First-principles data

InNi$_4$Sc in Cmmm by vdW-DF3-opt1 => electronic density of states near the Fermi level (within about 0.4 eV) 0.821 states/eV per atom
rock salt TaC in Fm$\bar{3}$m, -1.5% (110) biaxial strain by LDA => electronic density of states near the Fermi level (within about 0.2 eV) 0.301 states/eV per atom, average electron speed at the Fermi level 9.708 10⁵ m/s, strain energy E$_s$ 11.15 meV/atom, mean biaxial stress (tension positive) -11.26 GPa
Ni$_2$CoFe in P4/mmm, -1% (001) biaxial strain by HISS (remark: doubtful: it relaxed to a cell whose proportions differ from the given one's by over 8%) => net spin moment 1.62 μB/atom
Al$_2$PtRh in Cmmm by HSE (remark: doubtful: it includes the strain energy of another functional's geometry) => formation energy per atom -1.22 eV atom⁻¹